[DFT-r2SCAN] m-hafnium oxide, substitutional S on the O site adjacent to N in an interstitial position (remark: S_O–N_i(0) can rearrange into a lower defect; S_O–N_i(-1) can rearrange into a lower defect; S_O–N_i can rearrange into a lower defect; a level of S_O–N_i may be missing): metastable charge-state transition level (0/−) referenced to the VBM = 2.13 eV